{"formula": "Zr8N2O3 (110)", "sg": "C2/m", "case": "11.0 Å film", "xc": "vdW-DF-cx", "electronic DOS in a window of about ±0.2 eV centered on the Fermi energy [states/eV per atom]": 0.716}
{"formula": "V2TaHfS8", "sg": "P2/m", "case": "ultrathin sheet, 1 layer", "xc": "HLE17", "electronic DOS in a window of about ±0.2 eV centered on the Fermi energy [states/eV per atom]": 0.338, "spin polarization around the Fermi energy [%]": 93.38, "maximum atom-resolved spin moment [μ_B]": 1.776}
{"formula": "LaYAgAl", "sg": "P4mm", "xc": "r2SCAN", "electronic DOS in a window of about ±0.2 eV centered on the Fermi energy [states/eV per atom]": 0.672, "average Fermi velocity [10⁵ m/s]": 3.453}
{"formula": "AgTeF6 (110)", "sg": "Fm-3m", "case": "9.1 Å film", "xc": "r2SCAN+SOC", "electronic DOS in a window of about ±0.2 eV centered on the Fermi energy [states/eV per atom]": 0.195}
{"formula": "MgNi6In5", "sg": "C2/m", "case": "(100) surface, 13.1 Å film", "xc": "HSE06", "electronic DOS in a window of about ±0.2 eV centered on the Fermi energy [states/eV per atom]": 0.411}
{"formula": "AuCaAs", "sg": "P-6m2", "xc": "HSE12s", "electronic DOS in a window of about ±0.2 eV centered on the Fermi energy [states/eV per atom]": 0.196, "average Fermi velocity [10⁵ m/s]": 5.095}
{"formula": "Sc3Ta2NbC6", "case": "(010) film, about 14 Å thick ({11-20} on the underlying hexagonal axes)", "xc": "PBEsol", "electronic DOS in a window of about ±0.2 eV centered on the Fermi energy [states/eV per atom]": 0.248}
{"formula": "RhMo5Nb6 (001)", "sg": "Immm", "case": "13.5 Å film", "xc": "r2SCAN", "electronic DOS in a window of about ±0.2 eV centered on the Fermi energy [states/eV per atom]": 0.752}
{"formula": "Zn4RuSc2 (100)", "sg": "P4/nmm", "case": "6.7 Å film", "xc": "PBEsol", "electronic DOS in a window of about ±0.2 eV centered on the Fermi energy [states/eV per atom]": 0.477}
{"formula": "Mg4IrCu2", "sg": "R-3m", "case": "(0001) surface, 14.1 Å film", "xc": "r2SCAN+SOC", "electronic DOS in a window of about ±0.2 eV centered on the Fermi energy [states/eV per atom]": 0.527}
{"formula": "NbZrHfS6", "sg": "P312", "case": "ultrathin sheet, 1 layer", "xc": "r2SCAN+D3(BJ)", "electronic DOS in a window of about ±0.2 eV centered on the Fermi energy [states/eV per atom]": 0.509}
{"formula": "SnTe2", "sg": "P-3m1", "xc": "PBEsol", "electronic DOS in a window of about ±0.2 eV centered on the Fermi energy [states/eV per atom]": 0.544, "average Fermi velocity [10⁵ m/s]": 9.248}